DFT results

[HSE06] diamond-cubic Ge (space group Fd-3m), Te on Ge's site: nearest-neighbour Te–Ge distance, charge state +1 = 2.68 Å, Te off-site displacement, q = +1 = 0.04 Å